Calculated properties

Compound & Space group & Method & Result \\
\hline
tetragonal Zr2NiPdAg2In2 & P-4m2 & r2SCAN meta-GGA & Bader volume averaged over Zr sites 14.5 Å³; Bader volume averaged over Ni sites 17.1 Å³; Bader volume averaged over Pd sites 20.9 Å³; Bader volume averaged over Ag sites 19.3 Å³; Bader volume averaged over In sites 18.8 Å³ \\
Sr2ScGaO5 & Ima2 & r2SCAN meta-GGA & Bader volume averaged over Sr sites 16.7 Å³; Bader volume averaged over Sc sites 8.2 Å³; Bader volume averaged over Ga sites 9.5 Å³; Bader volume averaged over O sites 15.3 Å³ \\
PuCl6 & R-3 & r²SCAN+rVV10 & Bader volume averaged over Pu sites 15.9 Å³; Bader volume averaged over Cl sites 29.9 Å³ \\
orthorhombic MgSc2S3 & Pnma & r2SCAN meta-GGA & Bader volume averaged over Mg sites 5.5 Å³; Bader volume averaged over Sc sites 10.9 Å³; Bader volume averaged over S sites 26.3 Å³ \\
tetragonal Ca2MnIr4Ga3 & P-4m2 & r2SCAN meta-GGA & Bader volume averaged over Ca sites 13.2 Å³; Bader volume averaged over Mn sites 12.8 Å³; Bader volume averaged over Ir sites 25.1 Å³; Bader volume averaged over Ga sites 13.9 Å³ \\
Sc2SiAs & Cmcm & r2SCAN meta-GGA & Bader volume averaged over Sc sites 11.4 Å³; Bader volume averaged over Si sites 25.0 Å³; Bader volume averaged over As sites 29.9 Å³ \\
Tb2RuGe2 & C2/m & r2SCAN meta-GGA & Bader volume averaged over Tb sites 18.2 Å³; Bader volume averaged over Ru sites 21.6 Å³; Bader volume averaged over Ge sites 22.8 Å³ \\
orthorhombic NaTeBr4 & Cccm & r²SCAN+rVV10 & Bader volume averaged over Na sites 9.1 Å³; Bader volume averaged over Te sites 23.4 Å³; Bader volume averaged over Br sites 38.5 Å³ \\
orthorhombic CaRhAl & Pnma & r2SCAN meta-GGA & Bader volume averaged over Ca sites 13.4 Å³; Bader volume averaged over Rh sites 33.0 Å³; Bader volume averaged over Al sites 11.6 Å³ \\
hexagonal Nb4C2AsS & P-6m2 & r2SCAN meta-GGA & Bader volume averaged over Nb sites 12.4 Å³; Bader volume averaged over C sites 11.8 Å³; Bader volume averaged over As sites 20.5 Å³; Bader volume averaged over S sites 19.1 Å³ \\
hexagonal Sc6RuTe2 & P-62m & r2SCAN meta-GGA & Bader volume averaged over Sc sites 14.0 Å³; Bader volume averaged over Ru sites 39.5 Å³; Bader volume averaged over Te sites 37.7 Å³ \\
hexagonal Mg6PdIn2 & P-62m & r2SCAN meta-GGA & Bader volume averaged over Mg sites 8.0 Å³; Bader volume averaged over Pd sites 47.5 Å³; Bader volume averaged over In sites 47.0 Å³ \\
Cd4Te3Se & Pmm2 & r²SCAN+rVV10 & Bader volume averaged over Cd sites 24.0 Å³; Bader volume averaged over Te sites 44.0 Å³; Bader volume averaged over Se sites 35.8 Å³ \\
orthorhombic AuSnSe & Pnma & r²SCAN+rVV10 & Bader volume averaged over Au sites 23.4 Å³; Bader volume averaged over Sn sites 22.0 Å³; Bader volume averaged over Se sites 27.0 Å³ \\
tetragonal Hf2TiAl & P4/mmm & r2SCAN meta-GGA & Bader volume averaged over Hf sites 20.0 Å³; Bader volume averaged over Ti sites 14.3 Å³; Bader volume averaged over Al sites 21.6 Å³ \\
orthorhombic selenium & C222_1 & r²SCAN+rVV10 & Bader volume averaged over Se sites 29.2 Å³ \\
cubic PdCu3Ga8 & Pm-3m & r2SCAN meta-GGA & Bader volume averaged over Pd sites 20.1 Å³; Bader volume averaged over Cu sites 14.9 Å³; Bader volume averaged over Ga sites 16.2 Å³ \\
triclinic C20H12Cl4N2O2 & P-1 & r²SCAN+rVV10 & Bader volume averaged over C sites 10.1 Å³; Bader volume averaged over H sites 5.4 Å³; Bader volume averaged over O sites 16.7 Å³; Bader volume averaged over N sites 19.8 Å³; Bader volume averaged over Cl sites 28.7 Å³ \\
Ni2Te3O8 & C2/c & r²SCAN+U & Bader volume averaged over Ni sites 9.2 Å³; Bader volume averaged over Te sites 19.3 Å³; Bader volume averaged over O sites 13.6 Å³ \\
Ti2Rh9Sn & P4/mmm & r2SCAN meta-GGA & Bader volume averaged over Ti sites 8.8 Å³; Bader volume averaged over Rh sites 15.6 Å³; Bader volume averaged over Sn sites 14.2 Å³ \\
orthorhombic CaLaAg3 & Cmcm & r2SCAN meta-GGA & Bader volume averaged over Ca sites 16.2 Å³; Bader volume averaged over La sites 24.2 Å³; Bader volume averaged over Ag sites 29.3 Å³ \\
orthorhombic Mg8PdPt2 & Immm & r2SCAN meta-GGA & Bader volume averaged over Mg sites 6.9 Å³; Bader volume averaged over Pd sites 48.7 Å³; Bader volume averaged over Pt sites 48.1 Å³ \\
orthorhombic La4Ga6O15 & Ima2 & r2SCAN meta-GGA & Bader volume averaged over La sites 18.5 Å³; Bader volume averaged over Ga sites 8.4 Å³; Bader volume averaged over O sites 14.3 Å³ \\
orthorhombic TlMnScTe3 & Cmcm & r²SCAN+rVV10 & Bader volume averaged over Tl sites 30.5 Å³; Bader volume averaged over Mn sites 14.9 Å³; Bader volume averaged over Sc sites 12.0 Å³; Bader volume averaged over Te sites 40.3 Å³ \\